First-principles data

When NbTa₂ReSe₈ [P3m1, No. 156] is calculated with rev-vdW-DF2, the density of states within about 0.4 eV of the Fermi energy is 0.678 states/eV per atom. We ran rev-vdW-DF2 on Mo₃VS₂Te₆ [Pmm2, No. 25] (remark: doubtful) and found that its density of states within about 0.4 eV of the Fermi energy is 0.339 states/eV per atom. We ran DFT (PBEsol) on Ti8CN3 [C222] and found that its density of states within about 0.4 eV of the Fermi energy is 0.504 states/eV per atom. When rhombohedral B₁₃N₂ (pressure: 16 GPa) is calculated with r2SCAN+rVV10, the density of states within about 0.4 eV of the Fermi energy is 0.172 states/eV per atom. We ran LAK on lutetium tetraboride [P4/mbm, No. 127] and found that its density of states within about 0.4 eV of the Fermi energy is 0.098 states/eV per atom. When Si₃As₄ [I4̄3d, No. 220] is calculated with DFT (PBEsol), the density of states within about 0.4 eV of the Fermi energy is 0.297 states/eV per atom. We ran DFT (r2SCAN) on LiCuMn₄S₈ [F4̄3m, No. 216] (lattice parameters set to LiCuTi₄S₈ values) (remark: doubtful) and found that its density of states within about 0.4 eV of the Fermi energy is 0.373 states/eV per atom and its spin polarization near the Fermi level is 96.85 %. We ran DFT (r2SCAN) on Hf₅InN₆ [C2/m, No. 12] and found that its density of states within about 0.4 eV of the Fermi energy is 0.235 states/eV per atom. When ordered VS₁.₅Se₀.₅ [P3m1, No. 156] is calculated with DFT-LDA, the density of states within about 0.4 eV of the Fermi energy is 0.690 states/eV per atom, the spin polarization near the Fermi level is -6.71 % and the maximum local spin moment is 0.503 μ_B. When Ba₂Au₃Sb₃O₈ [R32, No. 155] (pressure: 7.5 GPa) is calculated with DFT (PBE), the density of states within about 0.4 eV of the Fermi energy is 0.354 states/eV per atom. When LaIr₃ [R3̄m, No. 166] (+1% uniaxial strain parallel to [11̄00]) is calculated with DFT (r2SCAN) (remark: doubtful: the cells may differ in a second way, such as a distortion that only some of them made, so their differences needn't come from the stated change), the density of states within about 0.4 eV of the Fermi energy is 0.819 states/eV per atom, the total energy per atom referenced to zero strain is -0.206 meV/atom and the uniaxial stress σ (positive in tension) is 1.073 GPa. When TiTaNbCo₉ [P4mm, No. 99] ((001) biaxial strain, ε = +2.4%) is calculated with DFT (PBE), the density of states within about 0.4 eV of the Fermi energy is 1.166 states/eV per atom. When normal spinel copper(II) gallate is calculated with DFT (PBEsol), the density of states within about 0.4 eV of the Fermi energy is 0.467 states/eV per atom, the spin polarization near the Fermi level is -74.42 % and the maximum local spin moment is 0.612 μ_B. When MnAu [C2/m, No. 12] ((100) biaxial strain, ε = -0.5%) is calculated with DFT (PBE), the density of states within about 0.4 eV of the Fermi energy is 0.757 states/eV per atom and the maximum local spin moment is 3.615 μ_B. Experimentally, unstrained MnAu (phase not stated) has an ordered moment of 4.6 μB (for Mn, neutron diffraction). We ran DFT (r2SCAN) on Hf₂NbSiO₈ [Cmm2, No. 35] (remark: doubtful) and found that its density of states within about 0.4 eV of the Fermi energy is 0.239 states/eV per atom. We ran optB88-vdW on Ti₂Ta [P3m1, No. 156] and found that its density of states within about 0.4 eV of the Fermi energy is 1.630 states/eV per atom. When TaWC2 [R-3m] is calculated with DFT (PBE), the density of states within about 0.4 eV of the Fermi energy is 0.406 states/eV per atom. When Fe₆PtPd₅ [P4/mmm, No. 123] (-2.4% uniaxial strain parallel to [100]) is calculated with DFT (r2SCAN), the density of states within about 0.4 eV of the Fermi energy is 0.614 states/eV per atom, the spin polarization near the Fermi level is -56.42 % and the maximum local spin moment is 3.196 μ_B. When ordered Nb₀.₇₅Ta₀.₂₅O₂ [C222, No. 21] (shear strain of +0.75% between the [100] and [001] directions) is calculated with DFT (PBE), the density of states within about 0.4 eV of the Fermi energy is 0.197 states/eV per atom. When Nb2WCrN4 [Pmm2] is calculated with DFT (PBEsol), the density of states within about 0.4 eV of the Fermi energy is 0.380 states/eV per atom, the spin polarization near the Fermi level is 23.69 %, the maximum local spin moment is 1.118 μ_B and the relative energy vs. Fmm2 ordering is 21.31 meV/atom. We ran DFT (PBE) on ScNi₆AsP₃ [P6̄m2, No. 187] and found that its density of states within about 0.4 eV of the Fermi energy is 0.562 states/eV per atom. We ran DFT (PBE) on TiPt₇Si₅Ge₃ [Pm, No. 6] (+2.25% uniaxial strain parallel to [100]) and found that its density of states within about 0.4 eV of the Fermi energy is 0.415 states/eV per atom. When Ta₅NbC₆ [Pmmm, No. 47] (biaxially strained by +3% in the (001) plane, cell otherwise fixed) is calculated with DFT (PBE), the density of states within about 0.4 eV of the Fermi energy is 0.346 states/eV per atom, the total energy per atom referenced to zero strain is 45.58 meV/atom and the half-trace of the in-plane stress tensor (compression negative) is 20.23 GPa. We ran LDA (VWN) on ReMoSe4 [P-3m1] and found that its density of states within about 0.4 eV of the Fermi energy is 0.464 states/eV per atom.